First-principles data

| Formula | System | Functional | Remark | Ideal strength in tension, taken as the highest normal stress [GPa] |
|---|---|---|---|---|
| Σ17 (410)[001] symmetric tilt grain boundary in fcc Cu | T = 0 K, tension ⊥ GB, fixed transverse cell, 54-site bicrystal, min. width 3.6 Å, GB–GB distance 12 Å, E_cut = 450 eV | RPBE | not checked against measurements; usually a few % past an instability | 11.3 |